Computed values

* N2 O1 Ti2(010) (space group No. 36), t$_{film}$ = 12.0 Å: PBEsol electron affinity (EA) 2.6 eV